cubic cerium(IV) oxide, biaxially strained by +0.5% in the (111) plane by r2SCAN meta-GGA => energy relative to the unstrained structure 0.350 meV/atom, mean in-plane stress σ<sub>∥</sub> (positive = tensile) 1.178 GPa
B3 beryllium selenide, biaxially strained by +3% in the (001) plane by r2SCAN-L => energy relative to the unstrained structure 12.66 meV/atom, mean in-plane stress σ<sub>∥</sub> (positive = tensile) 3.808 GPa
Ba4SeTe3 (Pmmm), -2.4% biaxial strain in the (001) plane, other dimensions held by r2SCAN+D4 => energy relative to the unstrained structure 19.30 meV/atom, mean in-plane stress σ<sub>∥</sub> (positive = tensile) -2.143 GPa
zinc-blende GaSb (F-43m), +3% biaxial strain in the (110) plane by PET-OMat-S+D3(BJ) (machine-learned potential) => energy relative to the unstrained structure 17.05 meV/atom, mean in-plane stress σ<sub>∥</sub> (positive = tensile) 3.003 GPa
Ca2MgN2 (C2/m), +0.5% biaxial strain in the (001) plane by AM05 => energy relative to the unstrained structure 0.359 meV/atom, mean in-plane stress σ<sub>∥</sub> (positive = tensile) 0.746 GPa
ZnWN2 (P63/mmc), -1.5% biaxial strain in the (10-10) plane by DFT (PBEsol) => energy relative to the unstrained structure 8.983 meV/atom, mean in-plane stress σ<sub>∥</sub> (positive = tensile) -9.101 GPa
Ga<sub>2</sub>Al<sub>2</sub>BAs<sub>5</sub> (R3m), biaxially strained by +1.5% in the (10-10) plane by r2SCAN meta-GGA => energy relative to the unstrained structure 4.966 meV/atom, mean in-plane stress σ<sub>∥</sub> (positive = tensile) 2.471 GPa
Zn<sub>4</sub>OTe<sub>3</sub> (P-43m), biaxially strained by +1.5% in the (001) plane by PET-OMAD-S (machine-learned potential) => energy relative to the unstrained structure 2.530 meV/atom, mean in-plane stress σ<sub>∥</sub> (positive = tensile) 1.141 GPa
SrCaYAgSe<sub>4</sub> (P2/m), biaxially strained by +1.6% in the (001) plane by DFT (PBEsol) => energy relative to the unstrained structure 3.486 meV/atom, mean in-plane stress σ<sub>∥</sub> (positive = tensile) 1.359 GPa
GeSi<sub>10</sub>C (P3m1), biaxially strained by -2% in the (0001) plane by DFT-LDA => energy relative to the unstrained structure 10.40 meV/atom, mean in-plane stress σ<sub>∥</sub> (positive = tensile) -4.631 GPa
CdZn<sub>2</sub>Te<sub>3</sub> (Cc), biaxially strained by -1.5% in the (001) plane by DFT-LDA => energy relative to the unstrained structure 4.011 meV/atom, mean in-plane stress σ<sub>∥</sub> (positive = tensile) -1.480 GPa
AuGaSe2 (P42/m), +2% biaxial strain in the (110) plane by DFT (PBEsol) => energy relative to the unstrained structure 2.352 meV/atom, mean in-plane stress σ<sub>∥</sub> (positive = tensile) 0.634 GPa
Ga<sub>4</sub>CO<sub>4</sub> (I-4), uniaxially strained by +1.5% along [110], zero transverse strain by GFN1-xTB (tight binding) => energy relative to the unstrained structure 1.359 meV/atom, uniaxial stress (tension positive) 2.043 GPa
RbCaH<sub>2</sub>F (P4/mmm), uniaxially strained by +1.6% along [100], zero transverse strain by r2SCAN meta-GGA => energy relative to the unstrained structure 0.808 meV/atom, uniaxial stress (tension positive) 0.877 GPa
GeSiO4 (Cmmm), -1% biaxial strain in the (001) plane by rigid-ion Morse (force field) => energy relative to the unstrained structure 2.734 meV/atom, mean in-plane stress σ<sub>∥</sub> (positive = tensile) -5.054 GPa
Sc<sub>2</sub>InGaN<sub>4</sub> (Cmmm), biaxially strained by +3.6% in the (100) plane, cell otherwise fixed by DFT (PBEsol) => energy relative to the unstrained structure 39.20 meV/atom, mean in-plane stress σ<sub>∥</sub> (positive = tensile) 14.84 GPa
In<sub>3</sub>BN<sub>3</sub>P (P3m1), biaxially strained by -1% in the (11-20) plane by r2SCAN+SOC => energy relative to the unstrained structure 2.616 meV/atom, mean in-plane stress σ<sub>∥</sub> (positive = tensile) -2.865 GPa
MgZnO2 (R3m), +2.4% biaxial strain in the (10-10) plane by rigid-ion Morse (force field) => energy relative to the unstrained structure 6.763 meV/atom, mean in-plane stress σ<sub>∥</sub> (positive = tensile) 3.799 GPa
Sn4TiS4Se6 (P3m1), +2.25% biaxial strain in the (0001) plane, other dimensions held by rVV10 => energy relative to the unstrained structure 9.982 meV/atom, mean in-plane stress σ<sub>∥</sub> (positive = tensile) 2.713 GPa
SnTaNbO<sub>6</sub> (Cm), biaxially strained by -1% in the (001) plane by r2SCAN meta-GGA => energy relative to the unstrained structure 1.642 meV/atom, mean in-plane stress σ<sub>∥</sub> (positive = tensile) -1.736 GPa
YBS3 (C2/m), +2.25% biaxial strain in the (001) plane, other dimensions held by vdW-DF2 => energy relative to the unstrained structure 10.12 meV/atom, mean in-plane stress σ<sub>∥</sub> (positive = tensile) 3.494 GPa
Sr<sub>2</sub>CdSb<sub>2</sub> (Cmc2<sub>1</sub>), uniaxial [001] strain of +1% by PET-MAD-S 1.6 (machine-learned potential) => energy relative to the unstrained structure 0.248 meV/atom, uniaxial stress (tension positive) 0.242 GPa
Mg8SeSTe6 (Pm), under uniaxial strain of +2% in the [010] direction, other dimensions fixed by r2SCAN+D3(BJ) => energy relative to the unstrained structure 2.368 meV/atom, uniaxial stress (tension positive) 1.222 GPa
CsRb<sub>2</sub>NbSe<sub>3</sub>Te (Cm), uniaxial [010] strain of +3% by DFT-LDA => energy relative to the unstrained structure 1.582 meV/atom, uniaxial stress (tension positive) 0.454 GPa
Föppl-structure dilithium peroxide, uniaxial [11-20] strain of -1% by PET-OMAD-S+D3(BJ) (machine-learned potential) => energy relative to the unstrained structure 0.407 meV/atom, uniaxial stress (tension positive) -1.698 GPa
Mg<sub>5</sub>SSe<sub>4</sub> (I4/mmm), biaxially strained by -0.75% in the (001) plane by PET-OMat-S (machine-learned potential) => energy relative to the unstrained structure 0.969 meV/atom, mean in-plane stress σ<sub>∥</sub> (positive = tensile) -1.035 GPa
In<sub>4</sub>GaP<sub>3</sub>Sb<sub>2</sub> (R3m), biaxially strained by +1.6% in the (11-20) plane by HSE06 hybrid DFT => energy relative to the unstrained structure 4.695 meV/atom, mean in-plane stress σ<sub>∥</sub> (positive = tensile) 1.778 GPa
CsRbLiRhBr<sub>6</sub> (P3m1), biaxially strained by +1.5% in the (11-20) plane by DFT (PBEsol) => energy relative to the unstrained structure 1.030 meV/atom, mean in-plane stress σ<sub>∥</sub> (positive = tensile) 0.355 GPa
In<sub>4</sub>NPAs<sub>2</sub> (R3m), uniaxial [1-100] strain of -2% by HSE06 hybrid DFT => energy relative to the unstrained structure 2.229 meV/atom, uniaxial stress (tension positive) -1.532 GPa
Cd<sub>2</sub>Sn<sub>2</sub>P<sub>3</sub>Sb (C2), biaxially strained by +4.5% in the (010) plane by r2SCAN meta-GGA => energy relative to the unstrained structure 24.55 meV/atom, mean in-plane stress σ<sub>∥</sub> (positive = tensile) 3.013 GPa
VIr<sub>2</sub>Rh (P4/mmm), biaxially strained by +2% in the (110) plane, cell otherwise fixed by PET-OMAD-S (machine-learned potential) => energy relative to the unstrained structure 24.14 meV/atom, mean in-plane stress σ<sub>∥</sub> (positive = tensile) 13.69 GPa
SrSi2-type barium silicide, biaxially strained by +2.4% in the (001) plane by PET-OMat-S (machine-learned potential) => energy relative to the unstrained structure 6.599 meV/atom, mean in-plane stress σ<sub>∥</sub> (positive = tensile) 1.667 GPa